[linear response in PBEsol] ZnAl (R-3m): λ = 0.45
[isotropic Eliashberg theory in r2SCAN] Pt₇Li (Fm3̄m): superconducting transition temperature from isotropic Eliashberg theory = 0.7 K